First-principles data

GaSb (space group R-3m), (11-20) surface, 8.7 Å film / r²SCAN / EA: 4.2 eV; vs lab value: GaSb (F-43m): electron affinity = 4.06 eV (approximate value)
Cs4RhO4 (space group C2/m), (010) surface, 9.9 Å film / HISS / EA: 2.4 eV
ReTe2 (space group P-1), sheet, 1 layer / HSE12 / EA: 3.5 eV
YHOSe (space group P21/m), (100) surface, 10.3 Å film / GGA-PBEsol / EA: 3.1 eV
MgBaGe (space group P213, No. 198), (110) facet, film thickness 15.3 Å / HSE12s / EA: 2.1 eV
HgCd2S2Se (space group Cmc21, No. 36), (100) facet, film thickness 12.6 Å / HSE06 / EA: 4.3 eV
Ga3InN2Sb2 (space group Cm, No. 8), (010) facet, film thickness 3.8 Å / r²SCAN / EA: 3.2 eV
Li4ZnN2 (space group R-3m), (11-20) surface, 5.4 Å film / GGA-PBEsol / EA: 2.8 eV
AlIn2NAs2 (space group P3m1, No. 156), (11-20) facet, film thickness 3.9 Å / HSE06 / EA: 3.5 eV
Sn3Ti2S4Se6 (space group Cm, No. 8), 2D slab, layer number N = 1 / r2SCAN-L (remark: doubtful) / EA: 5.4 eV
VLiSe2 (space group R3m, No. 160), (11-20) facet, film thickness 16.8 Å / HSE06 / EA: 4.1 eV
CdMn2Br6 (space group C2/m), sheet, 2 layers / TM / EA: 4.2 eV
Au2CsF7 (space group C2/c, No. 15), (001) facet, film thickness 12.6 Å / HSE06 / EA: 5.1 eV
Cd2MgS2Se (space group Imm2, No. 44), (100) facet, film thickness 10.4 Å / r²SCAN / EA: 3.9 eV
Bi2PoSe2 (space group R3m), sheet, 2 layers / HSE06+D3(BJ) (remark: doubtful) / EA: 5.8 eV
CsPb2F5 (space group I4/mmm), (100) surface, 9.4 Å film / HSE06 (remark: doubtful: the cells may differ in a second way, such as a distortion that only some of them made, so their differences needn't come from the stated change) / EA: 0.9 eV
Ga4TeS3 (space group Cm), sheet, 2 layers / rVV10 (remark: doubtful) / EA: 4.2 eV
InTe, neutral tellurium monovacancy in a sheet, 36 atoms per supercell / r²SCAN / EA: 4.6 eV
CaPS3 (space group C2/m), sheet, 2 layers / MS-B86bl / EA: 3.9 eV
Sn3Se3S, neutral Se-on-Sn antisite (next to 2 S and 2 Se) in a sheet, 28-atom cell / HSE06 (remark: doubtful) / EA: 4.8 eV
Al3GaPSb3 (space group R3m, No. 160), (11-20) facet, film thickness 10.6 Å / LDA / EA: 4.4 eV
Cd2SeTe (space group Pmn21, No. 31), (100) facet, film thickness 8.9 Å / r²SCAN / EA: 4.0 eV
OsCs2O2F4 (space group C2/m, No. 12), (010) facet, film thickness 6.3 Å / HSEsol+SOC / EA: 2.8 eV
ZnMgS2 (space group I-42d, No. 122), (110) facet, film thickness 9.8 Å / GGA-PBEsol / EA: 3.4 eV